Calculated properties

| Compound | Space group | Case | Theory | Remark | Result |
|---|---|---|---|---|---|
| Ag3GeS4 | I-42m, tetragonal | - | MACE-MPA-0 (machine-learned potential) | without LO-TO splitting | highest Γ-point phonon frequency 311 cm⁻¹ |
| InN (indium mononitride) | F-43m, cubic | (001) plane strained biaxially by -1.6% | r2SCAN | - | lowest q = 0 optical phonon frequency ν_opt (minus sign if imaginary) 459.3 cm⁻¹ |
| InLiNa2Br2Cl4 | P1, triclinic | under uniaxial strain of -1.6% in the [100] direction | r2SCAN | - | static dielectric constant κ 6.4 |
| ScAlN2 | R3m | +3% biaxial strain in the (0001) plane, other dimensions held | PET-OMAD-S (machine-learned potential) | - | lowest q = 0 optical phonon frequency ν_opt (minus sign if imaginary) 179.2 cm⁻¹ |
| Hf3Se | Cmcm, orthorhombic | - | HSE06 | without LO-TO splitting | highest Γ-point phonon frequency 208 cm⁻¹ |
| ordered Si0.5Ge0.1Sn0.4 | I-4m2, tetragonal | 4 GPa | PET-OMat-S (machine-learned potential) | - | volume 25.1 Å³ per atom |
| RuCd2 | P4/mmm | - | HSE06 | - | c44 45.92 GPa; highest spin magnetic moment among all atomic sites 0.874 Bohr magnetons; Poisson's ratio (Voigt–Reuss–Hill average) 0.307; longitudinal sound speed in the polycrystalline material 4.126 km s⁻¹; S-wave velocity of the polycrystalline material 2.177 km s⁻¹; Debye temperature from elastic wave velocities 261.2 K |
| IrSrCsH6 | F-43m, cubic | - | r2SCAN | without LO-TO splitting | highest Γ-point phonon frequency 2011 cm⁻¹ |